CH3OH* + F* → CH3O* + HF* on Ir(211) (12.8 F/nm² precoverage), supercell area of 1.09 nm² / harmonic transition-state theory on rev-vdW-DF2 (remark: this method missed its lab check on clean surfaces' barriers; the layer rearranges into a higher form than its reference, and a lower one may exist) / log10 k_fwd (s⁻¹ per site, unit coverages) at 200 °C 6.0 / log10 k_fwd (s⁻¹ per site, unit coverages) at 300 °C 7.3 / log10 k_fwd (s⁻¹ per site, unit coverages) at 400 °C 8.2